clean (100)-oriented tungsten surface, one impact of a neutral 25 eV He atom, θ = 0° from the surface normal, impact parameter b = 0.93 Å (W, top layer) and 1.44 Å (W, depth 1.5 Å), T$_{slab}$ = 0 K, depth = 0 at the topmost host atom, negative above by r2SCAN molecular dynamics (remark: one trajectory, not a mean) => projectile KE after 12.5 fs 19.93 eV, projectile KE after 14.6 fs 17.81 eV, projectile KE after 22 fs 2.23 eV, projectile KE after 55.8 fs 11.38 eV, projectile KE after 112.9 fs 5.50 eV, projectile KE after 186.1 fs 1.71 eV
single-layer MoS$_{2}$, one impact of a neutral 25 eV F atom, normal impact, aim point at in-plane distances of 1.44 and 1.89 Å from two outermost-layer S atoms, sample at 0 K, depths referenced to the topmost host atom, negative outward by r2SCAN molecular dynamics (remark: one trajectory, not a mean) => projectile KE after 25.6 fs 17.26 eV, projectile KE after 34.8 fs 16.83 eV, projectile KE after 45.3 fs 13.60 eV, projectile KE after 60.6 fs 15.28 eV, projectile KE after 70.8 fs 14.86 eV